formula  system  method  remark  result
O vacancy near the SiO$_2$/Si(001) interface (model 2)  1.4 Å into the amorphous SiO2 from interface 1, total charge 0, reaction: Si-Si + H2O → Si-OH + H-Si  HSE06  one path at one site in one model; the reactants have a lower arrangement; not checked against measurements  E$_a$,fwd 1.24 eV; reaction energy, ΔE -1.00 eV
O vacancy near the interface of SiO$_2$ on the polar faces of 4H-SiC  0.9 Å into the amorphous SiO2 from interface 1, the Si face, (0001), of 4H-SiC against SiO2, total charge 0, reaction: Si-Si + H2O → Si-OH + H-Si  HSE06  one path at one site in one model; the bonds that change differ from those named; an end point may not be fully relaxed; more than one step, with one saddle converged; not checked against measurements  E$_a$,fwd 2.09 eV; barrier height for the reverse reaction 2.37 eV
an O vacancy near the interface of amorphous SiO2 on amorphous InGaZnO4 (model 2)  5.3 Å into the amorphous SiO2 from interface 2, total charge 0, reaction: Si-Si + H2 → Si-H + H-Si  r2SCAN+rVV10  one path at one site in one model; may include a change elsewhere in the stack; not checked against measurements  E$_a$,fwd 1.54 eV; barrier height for the reverse reaction 3.51 eV; reaction energy, ΔE -1.97 eV